{"compound": "gaseous Y(NH2)(OiPr)2⁺", "system": "doublet, cation of: amidodiisopropoxoyttrium", "method": "ωB97X-D3(BJ)", "Hirshfeld charge on the Y atom [e]": 1.07, "Hirshfeld charge on the amido ligand [e]": 0.30, "Hirshfeld charge on each isopropoxo ligand [e]": -0.18, "Hirshfeld spin population on the Y atom": 0.04, "Hirshfeld spin population on the amido ligand": 0.95, "Hirshfeld spin population on each isopropoxo ligand": 0.01}
{"compound": "single O atom inserted into amorphous TiB2", "system": "mean over cells, no tunneling", "method": "PBEsol + harmonic transition-state theory on rescaled r²SCAN geometries and vibrations", "remark": "not checked against measurements; the glass itself settled at a site, which makes this unsure; the glass itself settled at a saddle, which makes this unsure; a most stable site has a host atom moved to another place, and a lower one may have been missed; an unconverged hop may be higher; a lower path may have been missed; for H in metallic glasses such barriers are mostly above the measured ones; a learned potential made the glass; may be off by several orders of magnitude", "log10 of the diffusivity in m²/s (25 °C)": -63.9, "log10 of the diffusivity in m²/s (100 °C)": -52.4, "log10 of the diffusivity in m²/s (400 °C)": -32.0}
{"compound": "the reaction SiHCl3* → SiHCl2* + Cl* on Ni/Si-terminated NiSi(010) (axes b < a < c)", "method": "rev-vdW-DF2", "remark": "this method missed its lab check", "activation barrier from the adsorbed reactant [eV]": 0.27, "energy of the transition state relative to the gas-phase reactant [eV]": -0.75}
{"compound": "Ru(0001), with a quarter layer of O in hcp hollows (2×2)", "system": "band of the symmetric C-H stretch of CH3 bonded to N (6 modes per cell) at the reacting site after the step Ti(NMe2)4 → Ti(NMe2)3* + NMe2*, 1.0 nm² cell", "method": "r²SCAN+rVV10", "remark": "not checked against measurements; the product may have lower forms", "infrared intensity (per cell, field normal to the surface) [km/mol]": 83}
{"compound": "diamond cubic silicon", "system": "complex formed by a substitutional S dopant and a substitutional Au dopant (S_{Si}–Au_{Si}), net spin 1 μB at charge 0 and 0 μB at charge -1", "method": "HISS", "mass-weighted displacement ΔQ between the charge states (0/-1) [amu^½ Å]": 2.17, "largest displacement of an atom between the charge states (0/-1) [Å]": 0.11}
{"compound": "(101) face of α-cristobalite (SiO2) bearing 4.9 single silanols (≡Si–OH) per square nanometre", "system": "reaction Ga-O-H* + Ti(OMe)4 → Ga-O-Ti(OMe)3* + MeOH (next cycle's ligand exchange; following O-H* + GaMe3 → O-GaMe2* + CH4 and then O-GaMe2* + H2O → O-GaMe(OH)* + CH4 and then O-GaMe(OH)* + H2O → O-Ga(OH)2* + CH4; the grafted Ga is bonded to one O and one OH of the surface), 1.63 nm² cell", "method": "HSE06-D3(BJ)//r²SCAN+rVV10", "remark": "the reference surface relaxed to a lower form; the starting fragment isn't quite the equation's", "calculated gap of the thin slab with its surface states (before the step) [eV]": 7.12, "highest occupied level of the slab (before the step, relative to vacuum) [eV]": -8.66, "lowest unoccupied level of the slab (before the step, relative to vacuum) [eV]": -1.54, "calculated gap of the thin slab with its surface states (at the transition state) [eV]": 5.68, "calculated gap of the thin slab with its surface states (after the step, with any gaseous product gone) [eV]": 5.51, "highest occupied level of the slab (after the step, with any gaseous product gone, relative to vacuum) [eV]": -7.29}
{"compound": "gaseous AlMe2(NCO)", "system": "name: (isocyanato)dimethylaluminium", "method": "G0W0@ωB97X-D3(BJ)//ωB97X-D3(BJ)", "remark": "not checked against measurements", "binding energy of occupied level 8 (counted from the highest, with levels of like energy grouped) [eV]": 18.1, "binding energy of occupied level 9 (counted from the highest, with levels of like energy grouped) [eV]": 22.3, "binding energy of occupied level 10 (counted from the highest, with levels of like energy grouped) [eV]": 28.4, "binding energy of occupied level 11 (counted from the highest, with levels of like energy grouped) [eV]": 33.5}
{"compound": "4H-SiC", "space_group": "P63mc", "system": "Ga on Si's site next to interstitial O, 4H polytype, charge 0, spin 1/2, on the quasi-cubic site of Si, about Cs symmetry, nucleus: Si with 4 C at 1.86 to 1.89 Å, 4.46 Å from the atom with the most spin, mean of 2 alike", "method": "PBEsol on HSE06 geometries", "net spin on the atom (in its Voronoi cell) [electrons]": 0.009}
{"compound": "CH3 adsorbed on Al-terminated D023-ZrAl3(110)", "method": "r²SCAN+rVV10//rev-vdW-DF2", "remark": "the same calculation in rev-vdW-DF2 missed its lab check", "adsorption energy (negative if bound) [eV]": -2.03, "formation energy (against CH4(g) and H2(g)) [eV]": 0.31}
{"compound": "TaSi2", "space_group": "P6222", "system": "free-standing 1.75 nm thick (0001) film, 8 atomic layers", "method": "RPBE on rescaled r²SCAN geometries", "remark": "not checked against measurements", "excess energy over the bulk crystal (0 K) [eV/atom]": 0.230, "excess energy per nominal surface area (0 K) [J/m²]": 2.19}
{"compound": "2H-MoTe2 (P63/mmc) substitutionally doped with hafnium to 5.4×10²⁰ cm⁻³ (4.17% of the molybdenum sites)", "system": "bulk layered crystal, periodic array of neutral dopants, at the undoped r2SCAN+rVV10 lattice, site symmetry mm2, no spin-orbit coupling", "method": "r²SCAN on r²SCAN+rVV10 geometries", "remark": "not checked against measurements; another form is close in energy, and other methods may prefer it; its carriers are neither clearly free nor bound; the valence band edge is ill-defined", "calculated mean energy of the minority-spin impurity band in the gap (above the valence band edge) [eV]": 0.21, "calculated bottom of the minority-spin impurity band in the gap (above the valence band edge) [eV]": 0.16, "calculated top of the minority-spin impurity band in the gap (above the valence band edge) [eV]": 0.27, "filling of the minority-spin impurity band in the gap [%]": 1, "share on Hf of the minority-spin impurity band in the gap [%]": 7, "share on Hf's neighbors of the minority-spin impurity band in the gap [%]": 8}
{"compound": "the reaction N2O* → N2* + O* on Ir(111) precovered with 2.5 Me-amd per nm²", "system": "1.61 nm² cell, Me-amd: N,N'-dimethylacetamidinate", "method": "RPBE//rev-vdW-DF2", "remark": "not checked against measurements", "reaction energy (each species adsorbed separately) [eV]": -1.94}
{"compound": "a Ga vacancy near the interface of pseudomorphic Al0.25Ga0.75N on GaN(0001)", "system": "1.0 Å into the GaN from interface 1, the Ga face, (0001), of GaN against Al0.25Ga0.75N, at a site bonded to 4 N", "method": "HSE06 hybrid DFT", "remark": "one site in one model", "net spin moment (charge state -2) [μB]": 1, "shortest distance across the vacancy, N-N (charge state -2) [Å]": 3.46, "largest Hirshfeld spin of one atom, on N (charge state -2) [μB]": 0.74}
{"compound": "deprotonation of [Cd(C2O4)(H2O)4] to [Cd(C2O4)(OH)(H2O)3]⁻ and H⁺ in aqueous solution", "system": "ligand, in any protonation state: oxalate", "method": "PBE0-D3(BJ)/SMD//B3LYP-D4 with 12 explicit outer waters", "remark": "the same calculation in ωB97M-V/SMD missed its lab check; the method's mean absolute error on like measurements is 2.2 log units", "pKa at 25 °C": 10.1}
{"compound": "hydroxylated (0001) surface of hexagonal La2O3 with 10.0 OH groups per nm²", "system": "surface O atom (bonded to 2 La, and to Ta of the adsorbate; 0.1 Å above the adsorbate-free surface's top heavy atom) beside the adsorbed product of the step O-H* + Ta(NMe2)5 → O-Ta(NMe2)4* + HNMe2, coverage 0.83 per nm²", "method": "PBEsol ΔSCF on r²SCAN+rVV10 geometries", "remark": "its lab check passed, but had no case like this; one of several forms of this termination; the surface is metastable, as it has a lower form; the product may have lower forms; a little less sure, as it converged slowly", "core-level O 1s binding energy (from the vacuum level of the adsorbate-free surface, calibrated to one measured line) [eV]": 532.99}
{"compound": "YAG (Y3Al5O12)", "space_group": "Ia-3d", "system": "Fe on Al's site, on the 24d site with 4 O neighbours at a mean 1.77 Å", "method": "r2SCAN meta-GGA", "local moment on the Fe atom (charge +3, in its PAW sphere) [μB]": 1.39, "local moment on the Fe atom (charge +2, in its PAW sphere) [μB]": 2.39, "local moment on the Fe atom (charge +1, in its PAW sphere) [μB]": 3.22, "local moment on the Fe atom (charge 0, in its PAW sphere) [μB]": 3.98, "local moment on the Fe atom (charge -1, in its PAW sphere) [μB]": 3.52, "local moment on the Fe atom (charge -2, in its PAW sphere) [μB]": 3.00}